DFT results

Formula	Space group	Case	Method	Result
ordered AlP$_{0.5}$Sb$_{0.5}$	#156	under uniaxial strain of -1% in the [11-20] direction	GGA-PBEsol	volume 24.5 Å^3/atom
CrReO6	P4/mmm	at 2.5 GPa	GGA-PBE	relative volume variation -1.160 %
NaCl-type CeSb	-	(001)-plane biaxial strain: +2%	SevenNet-0 (machine-learned potential)	volume 33.4 Å^3/atom
CeOS	F-43m	-	GGA-PBE	hole eff. mass (directional harmonic avg.) 1.195 mₑ
W2ReO9	Cmmm	+0.75% uniaxial strain along [100]	GGA-PBE	total energy per atom referenced to zero strain 0.482 meV per atom; applied uniaxial stress (σ > 0 for tension) 1.654 GPa
L12 Ni$_3$Ge	#221	-	DFT-LDA	volume 10.6 Å^3/atom
ScAuF$_4$	#166	-	GGA-PBE	CBM effective mass 0.69 mₑ
BeTeO$_4$	#82	-	DFT-LDA	CBM effective mass 0.65 mₑ